## In5Ga2As7 (space group Cm), Zn(In) center (site 4 of 5), 1 of 15 replaced
PET-OMat-S (machine-learned potential) results
substitution energy: 0.32 eV

## Mg4IrRhGe2 (space group P-6m2), Si(Ge) center (next to 3 Ir), 1 of 8 replaced
DFT (r2SCAN) results
substitution energy: -0.47 eV

## Gd6FeBi2 (space group P-62m), Sb(Bi) center, 1 of 6 replaced
MACE-MPA-0 (machine-learned potential) results
substitution energy: -0.55 eV

## HfPtAl (space group P-62c), Pd(Pt) center (9-fold site), 1 of 12 replaced
PET-OMat-S (machine-learned potential) results
substitution energy: 0.90 eV

## β-TaNO, Li(Ta) center, 1 of 8 replaced
DFT-LDA results
remark: doubtful: it includes the strain energy of another functional's geometry
substitution energy: 6.84 eV

## Ba2Cu2SSe2 (space group C2/m), Pb(Cu) center, 1 of 8 replaced
DFT-LDA results
remark: doubtful: it includes the strain energy of another functional's geometry
substitution energy: 1.13 eV

## HfSe3 (space group P21/m), B(Se) center (site 3 of 3), 1 of 24 replaced
rev-vdW-DF2 results
remark: doubtful: it includes the strain energy of another functional's geometry
substitution energy: 3.79 eV

## rutile-type RuO2, Br(O) center, 1 of 16 replaced
SevenNet-l3i5 (machine-learned potential) results
substitution energy: 2.94 eV

## Zr5Ir3 (space group P63/mcm), Ru(Ir) center, 1 of 12 replaced
DFT (r2SCAN) results
substitution energy: 1.00 eV

## TlSnBr3 (space group Cmcm), Cl(Br) center (4-fold site), 1 of 18 replaced
DFT-LDA results
substitution energy: -0.14 eV

## ZnIn2SnAs4 (space group I-42m), Cd(Zn) center, 1 of 4 replaced
hybrid DFT (HSE06) results
remark: doubtful: it includes the strain energy of another functional's geometry
substitution energy: 0.29 eV

## Ir5InAl4 (space group P4/mmm), Tl(In) center, 1 of 4 replaced
DFT (r2SCAN) results
substitution energy: 1.48 eV

## Ti2WAl (space group P4/mmm), Ga(Al) center, 1 of 8 replaced
MACE-MPA-0 (machine-learned potential) results
substitution energy: -0.20 eV

## SrAl2S4 (space group Cccm), Sn(Al) center, 1 of 12 replaced
AM05 results
remark: doubtful: it includes the strain energy of another functional's geometry
substitution energy: 2.85 eV

## β-Ta2N, Ru(Ta) center, 1 of 18 replaced
hybrid DFT (HSE06) results
substitution energy: 2.12 eV

## RbScTl2I6 (space group R3), Pb(Tl) center (site 1 of 2), 1 of 6 replaced
PET-OMat-S (machine-learned potential) results
substitution energy: 0.94 eV

## Li7AuN2 (space group Cmmm), Si(N) center, 1 of 12 replaced
DFT (r2SCAN) results
substitution energy: 2.26 eV

## Sc5In2N7 (space group C2/m), Hf(Sc) center (site 1 of 3), 1 of 10 replaced
PET-OMat-S (machine-learned potential) results
substitution energy: 0.11 eV

## Nb3Mo (space group Fm-3m), Mn(Mo) center, 1 of 8 replaced
optB88-vdW results
remark: doubtful: it includes the strain energy of another functional's geometry
substitution energy: 0.27 eV

## Zr6PdIn (space group Pm-3), Zn(In) center, 1 of 4 replaced
DFT (PBEsol) results
substitution energy: 0.55 eV

## HfZrTa2Se8 (space group Cm), vanadium-on-tantalum substitution (site 2 of 2), 1 of 4 replaced
SevenNet-l3i5 (machine-learned potential) results
remark: doubtful: it includes the strain energy of another functional's geometry
substitution energy: 0.33 eV

## Ca2Rh4NiB4 (space group Fmmm), Co(Rh) center (site 1 of 2), 1 of 12 replaced
r2SCAN+rVV10 results
remark: doubtful: it includes the strain energy of another functional's geometry
substitution energy: 1.06 eV

## Ca2Ag5Zn2 (space group P4/mmm), Ga(Zn) center, 1 of 8 replaced
DFT (r2SCAN) results
substitution energy: -0.25 eV

## L12 VCo3, Ge(Co) center, 1 of 24 replaced
hybrid DFT (HSE06) results
substitution energy: -1.09 eV